Task: estimate the transition-state theory on r2SCAN+rVV10 result for the reaction Si-O + H2S → Si-SH + H-O of one molecule with one Si-O bond in OSG (SiCOH) with one methyl group per Si atom (modeled as Si22C22O33H66) (at one 1.62 Å bond picked as typical, with the attacked Si bonded to 3 O and 1 C, and the leaving O to 2 Si at an angle of 148° to the bond) (remark: not checked against measurements; the glass is a bond-switching model; rough, as the saddle's unstable mode wasn't resolved; no tunnelling or back reaction).
Answer: lg A at 900 °C (prefactor A in s⁻¹, incl. ZPVE contribution) 11.5

Task: estimate the transition-state theory on r2SCAN+rVV10 result for the reaction Hf-O + H2S → Hf-SH + H-O of one molecule with one Hf-O bond in amorphous-phase HfO2 (at one 2.01 Å bond picked as typical, with the attacked Hf bonded to 5 O, and the leaving O to 3 Hf at angles of 104° and 137° to the bond) (remark: not checked against measurements; a learned potential made the glass; other bonds change too; the attacked bond doesn't fully break; no tunnelling or back reaction).
Answer: lg A at 25 °C (prefactor A in s⁻¹, incl. ZPVE contribution) 14.2, lg A at 400 °C (prefactor A in s⁻¹, incl. ZPVE contribution) 13.5 and lg A at 900 °C (prefactor A in s⁻¹, incl. ZPVE contribution) 13.3

Q: What does transition-state theory on r2SCAN+rVV10 give for the reaction Si-C + CH3OH → Si-OCH3 + H-C of one molecule with one Si-C bond in amorphous SiBCN containing 8 atomic percent hydrogen (modeled as Si28B24N54C8H10) (at one 1.81 Å bond picked as typical, with the attacked Si bonded to 2 N and 2 C, and the leaving C to 2 B and 2 Si at angles of 81°, 104° and 132° to the bond) (remark: not checked against measurements; the glass is a bond-switching model; other bonds change too; rough, as the saddle's unstable mode wasn't resolved; the attacked bond doesn't fully break; no tunnelling or back reaction)?
A: The lg A at 25 °C (prefactor A in s⁻¹, incl. ZPVE contribution) is 13.3, the lg A at 400 °C (prefactor A in s⁻¹, incl. ZPVE contribution) is 12.4 and the lg A at 900 °C (prefactor A in s⁻¹, incl. ZPVE contribution) is 12.2.

Task: estimate the transition-state theory on r2SCAN+rVV10 result for the reaction Si-O + CH3OH → Si-OCH3 + H-O of one molecule with one Si-O bond in amorphous SiO2 containing one OH for every six silicon atoms (simulated as Si36O75H6) (at one 1.63 Å bond picked for a low transition state, with the attacked Si bonded to 4 O, and the leaving O to 2 Si at an angle of 138° to the bond) (remark: not checked against measurements; the glass is a bond-switching model; no tunnelling or back reaction).
Answer: lg A at 25 °C (prefactor A in s⁻¹, incl. ZPVE contribution) 14.8, common logarithm of the rate constant in s⁻¹ at T = 400 °C, given a molecule neighboring the bond 8.1, log₁₀ k_eff (effective rate per bond in s⁻¹, equilibrium with 1 bar gas, 400 °C) 3.6, lg A at 400 °C (prefactor A in s⁻¹, incl. ZPVE contribution) 13.8, common logarithm of the rate constant in s⁻¹ at T = 900 °C, given a molecule neighboring the bond 10.2 and log₁₀ k_eff (effective rate per bond in s⁻¹, equilibrium with 1 bar gas, 900 °C) 4.1

Task: estimate the transition-state theory on r2SCAN+rVV10 result for the reaction Si-O + NH3 → Si-NH2 + H-O of one molecule with one Si-O bond in amorphous-phase Hf2Si2O5N2 (at one 1.61 Å bond picked for a low transition state, with the attacked Si bonded to 3 O and 1 N, and the leaving O to 1 Si and 1 Hf at an angle of 166° to the bond) (remark: not checked against measurements; a learned potential made the glass; other bonds change too; the highest of 2 saddles; includes the molecule's move from another atom, where it may react more easily; the attacked bond doesn't fully break; a higher saddle may lie on the way; no tunnelling or back reaction).
Answer: lg A at 25 °C (prefactor A in s⁻¹, incl. ZPVE contribution) 13.7, lg A at 400 °C (prefactor A in s⁻¹, incl. ZPVE contribution) 13.2 and lg A at 900 °C (prefactor A in s⁻¹, incl. ZPVE contribution) 13.0

Q: What does transition-state theory on r2SCAN+rVV10 give for the reaction Si-O + H2S → Si-SH + H-O of one molecule with one Si-O bond in glassy phosphosilicate network of composition Si32P4O74 with 0.125 P atoms per Si (at one 1.63 Å bond picked for a low transition state, with the attacked Si bonded to 4 O, and the leaving O to 2 Si at an angle of 127° to the bond) (remark: not checked against measurements; the glass is a bond-switching model; no tunnelling or back reaction)?
A: The lg A at 25 °C (prefactor A in s⁻¹, incl. ZPVE contribution) is 13.1, the common logarithm of the rate constant in s⁻¹ at T = 400 °C, given a molecule neighboring the bond is 2.2, the log₁₀ k_eff (effective rate per bond in s⁻¹, equilibrium with 1 bar gas, 400 °C) is -2.7, the lg A at 400 °C (prefactor A in s⁻¹, incl. ZPVE contribution) is 12.4, the common logarithm of the rate constant in s⁻¹ at T = 900 °C, given a molecule neighboring the bond is 6.3 and the log₁₀ k_eff (effective rate per bond in s⁻¹, equilibrium with 1 bar gas, 900 °C) is 0.8.

Q: What does transition-state theory on r2SCAN+rVV10 give for the reaction Si-O + HCl → Si-Cl + H-O of one molecule with one Si-O bond in densified vitreous SiO2 (at one 1.62 Å bond picked as typical, with the attacked Si bonded to 4 O, and the leaving O to 2 Si at an angle of 137° to the bond) (remark: not checked against measurements; the glass is a bond-switching model; the highest of 2 saddles; rough, as the saddle's unstable mode wasn't resolved; no tunnelling or back reaction)?
A: The lg A at 900 °C (prefactor A in s⁻¹, incl. ZPVE contribution) is 12.0.

Q: What does transition-state theory on r2SCAN+rVV10 give for the reaction Y-O + NH3 → Y-NH2 + H-O of one molecule with one Y-O bond in amorphous-phase Y2O3 (at one 2.21 Å bond picked as typical, with the attacked Y bonded to 6 O, and the leaving O to 4 Y at angles of 94°, 106° and 132° to the bond) (remark: not checked against measurements; a learned potential made the glass; other bonds change too; the highest of 2 saddles; includes the molecule's move from another atom, where it may react more easily; the attacked bond doesn't fully break; no tunnelling or back reaction)?
A: The lg A at 25 °C (prefactor A in s⁻¹, incl. ZPVE contribution) is 12.6, the lg A at 400 °C (prefactor A in s⁻¹, incl. ZPVE contribution) is 13.0 and the lg A at 900 °C (prefactor A in s⁻¹, incl. ZPVE contribution) is 13.1.